DFT results

trigonal Si$_{3}$N$_{4}$ (P31c, trigonal), α-Si3N4-type structure, in shear on (0001) along [-12-10], other stresses relaxed / DFT-r2SCAN (remark: the indices depend on the axes' setting, which may be turned 180° about c from the usual one) / separation of the silicon–nitrogen neighbours most extended by the load when sheared to 17.5% strain: 1.777 Å / separation of the silicon–nitrogen neighbours most extended by the load when sheared to 21% strain: 1.790 Å / separation of the silicon–nitrogen neighbours most extended by the load when sheared to 24.5% strain: 1.803 Å / separation of the silicon–nitrogen neighbours most extended by the load when sheared to 28% strain: 1.816 Å / separation of the silicon–nitrogen neighbours most extended by the load when sheared to 29.8% strain: 1.822 Å / separation of the silicon–nitrogen neighbours most extended by the load when sheared to 30.6% strain: 1.823 Å